{"compound": "Ni3Al", "space_group": "Pm-3m", "system": "antisite disorder, long-range order parameter 0.00, where 1 is ordered and 0 random, begun with parallel moments, atoms at rest, averaged over directions", "method": "r²SCAN + Kubo-Greenwood on PBEsol geometries", "remark": "not checked against measurements; any ferromagnetism of this host is weak, and may not be real; this functional tends to overestimate metals' moments", "spin-up residual resistivity (spin parallel to the initial moments) [uOhm cm]": 69, "spin-down residual resistivity (spin antiparallel to the initial moments) [uOhm cm]": 160}
{"compound": "amorphous solid Ni36Al24N40", "system": "liquid-quenched, ferromagnetic initialisation, clamped nuclei", "method": "LDA + Kubo-Greenwood on PBEsol geometries", "remark": "the same calculation in PBEsol missed its lab check on glasses; the true value may be far higher, owing to localization; functionals differ widely on it; some light atoms bonded to each other; its elements have begun to separate, so it may depend on the cell's size; not fully relaxed; a learned potential made the glass", "spin-resolved residual resistivity, spin parallel to the initial moments [uOhm cm]": 930, "spin-resolved residual resistivity, spin antiparallel to the initial moments [uOhm cm]": 920}
{"compound": "amorphous solid Ni72Al18C10", "system": "liquid-quenched, ferromagnetic initialisation, clamped nuclei", "method": "r²SCAN + Kubo-Greenwood on PBEsol geometries", "remark": "the same calculation in PBEsol missed its lab check on glasses; some light atoms bonded to each other; this functional tends to overestimate metals' moments; a learned potential made the glass", "spin-resolved residual resistivity, spin parallel to the initial moments [uOhm cm]": 180, "spin-resolved residual resistivity, spin antiparallel to the initial moments [uOhm cm]": 210}
{"compound": "Co", "space_group": "P63/mmc", "system": "randomly placed interstitial N atoms, 12.0 per 100 lattice sites, begun with parallel moments, atoms at rest, averaged over directions", "method": "PBEsol + Kubo-Greenwood", "remark": "not checked against measurements; functionals differ widely on it", "spin-up residual resistivity (spin parallel to the initial moments) [uOhm cm]": 160, "spin-down residual resistivity (spin antiparallel to the initial moments) [uOhm cm]": 150}